[r²SCAN] B2 LuCd, (1 1 0) slab, 7.7 Å film: surface energy γ = 1.14 J m-2
[MACE-MPA-0 (machine-learned potential)] ordered Ta₀.₅Nb₀.₅P (space group Pc, No. 7), (0 1 0) slab, 4.7 Å film: surface energy γ = 1.87 J m-2
[r²SCAN] InAl₂As₂Sb (space group P3m1, No. 156), Sn_As defect (site 3 of 4), 1 in 12: substitutional energy = 1.85 eV
[r²SCAN] Y₃Zn₂Al₃ (space group Cmcm, No. 63), (0 1 0) slab, 10.5 Å film: WF = 3.27 eV
[PBEsol+DMFT] Mn₅FeGe₃ (space group P6₃/mcm, No. 193), v_Fe⁰ defect, 36-atom cell: maximum long-time d-shell magnetic moment in the paramagnetic phase = 3.076 Bohr magnetons, highest instantaneous on-site magnetic moment of the d electrons = 3.353 Bohr magnetons
[r²SCAN+rVV10] TiCoNiZn (space group I4̄m2, No. 119), (1 0 0) slab, 3.8 Å film: calculated Eg = 0.00 eV
[rev-vdW-DF2] MoIr₅ (space group C2/m, No. 12): D(E) averaged from about 0.2 eV below to about 0.2 eV above EF = 0.728 states/eV per atom
[HSE06+D3(BJ)] SnGeSSe₃ (space group Cm, No. 8), freestanding sheet, 1 layer: calculated Eg = 0.95 eV